Simulation summary

Calculations on layered hexagonal AlN co-doped with 12.5 cat% Zn and 12.5 cat% Ge, held flat (0 GPa, Al36Zn6Ge6N48 quasirandom supercell, single configuration) with r2SCAN+rVV10 (remark: not checked against measurements) yield an energy relative to the wurtzite phase of 297.9 meV per formula unit.

Calculations on anion-site Se-doped (2.08%) layered hexagonal Zn0.67Mg0.33O, constrained flat (0 GPa, Zn32Mg16O47Se quasirandom supercell, single configuration) with r²SCAN (remark: not checked against measurements) yield an energy relative to the wurtzite phase of 75.3 meV per formula unit.